CoCuFe2Pt4 in No. 99
functional: r2SCAN with spin–orbit coupling
μ_orb of Co (spins ∥ c): 0.098 μ_B
μ_orb of Cu (spins ∥ c): -0.002 μ_B
orbital magnetic moment of cobalt with spins along the a axis: 0.075 μ_B
orbital magnetic moment of copper with spins along the a axis: -0.013 μ_B

AuMn2Se4 in No. 12
functional: r2SCAN with spin–orbit coupling
Mn orbital magnetic moment (spin quantization axis along [4 0 −1]): 0.033 μ_B
Au orbital magnetic moment (spin quantization axis along [4 0 −1]): 0.016 μ_B
Mn orbital magnetic moment (spin quantization axis along b): 0.021 μ_B

Si0.25Ge0.75(001)–a-SiO2 interface
functional: r2SCAN with HSE06 band edges
remark: the glass was annealed by switching bonds; this method missed its lab check
valence-edge offset (barrier for holes from the semiconductor into the insulator): 4.19 eV
CBM of the insulator above the VBM of the semiconductor: 2.99 eV

Cd3Zn2TeSe4 in Imm2
functional: r2SCAN+rVV10
1D u_rms(Cd) at 0 K: 0.048 Å
1D u_rms(Zn) at 0 K: 0.050 Å
1D u_rms(Te) at 0 K: 0.043 Å
1D u_rms(Se) at 0 K: 0.045 Å

ZrNi12 in I4/mmm
functional: r2SCAN with spin–orbit coupling
μ_orb of Zr (spins ∥ c): -0.008 μ_B
orbital magnetic moment of zirconium with spins along the a axis: -0.007 μ_B

C15 YPt2(100)/orthorhombic Bi2SiO5(100)
functional: r2SCAN+rVV10 with HSE06 band edges
remark: this method failed a lab check: a barrier's change between two metals on one substrate
n-SBH: 0.96 eV

HgCd4S5 in R3m, holes
functional: r2SCAN with spin–orbit coupling
remark: The undoped crystal's own electrons and holes change the coefficient by 10 μV/K or more up to 10¹⁸ per cm³ at 900 K, and the second set's often at heavier doping and lower temperature too. Those values hang on the gap, and on giving electrons and holes the same relaxation time. r2SCAN usually makes a gap too narrow. HSE06 gives these bands a gap of 1.54 eV
highest power factor normalised by the relaxation time at 900 K: 27 ×10¹⁰ W/(m K² s)

CaH6O16S4 in No. 2
functional: r2SCAN+rVV10
1D u_rms(Ca) at 0 K: 0.054 Å
1D u_rms(H) at 0 K: 0.134 Å
1D u_rms(S) at 0 K: 0.053 Å
1D u_rms(O) at 0 K: 0.075 Å

Ba2LaO6Re in No. 225
functional: DFT (r2SCAN)
Curie-Weiss temperature θ_CW: 162 K

AuCu3F8 in No. 2
functional: r2SCAN+U
V_zz(Au): -10.4 ×10²¹ V/m²
η_Q(Au): 0.72
magnitude of e²qQ/h at the Au site: 137 MHz
max. NQR freq. (Au): 74.4 MHz

Ag2AuSe4Si in No. 121
functional: r2SCAN+rVV10
V_zz(Au): 11.5 ×10²¹ V/m²
η_Q(Au): 0.00
magnitude of e²qQ/h at the Au site: 153 MHz
max. NQR freq. (Au): 76.4 MHz

IO6PtSr in No. 149
functional: DFT (r2SCAN)
average volume per atom: 15 Å^3/atom

Ba6IrAgAu2 in R3
functional: DFT (r2SCAN)
V_zz(Ir): -0.58 ×10²¹ V/m²
η_Q(Ir): 0.00
magnitude of e²qQ/h at the Ir site: 11.5 MHz
max. NQR freq. (Ir): 5.75 MHz

Ca5O15Ta4 in No. 165, holes
functional: HSE06 with spin–orbit coupling
remark: The holes are so heavy that they may hop rather than move in bands, which the calculation assumes
thermopower S with 1e+18 carriers/cm³ at 600 K: 855 uV/K
thermopower S with 1e+19 carriers/cm³ at 600 K: 656 uV/K
thermopower S with 1e+20 carriers/cm³ at 600 K: 458 uV/K
thermopower S with 1e+21 carriers/cm³ at 600 K: 260 uV/K

lanthanum copper oxyselenide in No. 129, at the r²SCAN equilibrium geometry
functional: G₀W₀@HSE06
calculated VBM–CBM gap: 3.1 eV
experiment: band gap 2.8 eV (direct)

CuGeIrS4 in No. 74, 193Ir Mössbauer spectrum
functional: DFT (r2SCAN)
iridium quadrupole splitting Δ: -1.43 mm/s
V_zz(Ir): -8.37 ×10²¹ V/m²
η_Q(Ir): 0.84